rhombohedral Na$_2$O$_6$SiTe in R3, no. 146 by PBEsol => average volume per atom 12 A^3/atom
Ac2SeSBr2 in P-4m2, +0.5% biaxial strain in the (001) plane by PET-OMat-S (machine-learned potential) => average volume per atom 34 A^3/atom
SrCaAg4S4 in C2/m by PBEsol (remark: without LO-TO splitting) => highest optical phonon frequency at Γ 273 1/cm
rhombohedral AuCsF$_6$ in R-3m, no. 166, (0001) in-plane biaxial strain of +1%, no out-of-plane cell relaxation by r2SCAN+SOC => computed minimum direct energy gap 2.851 eV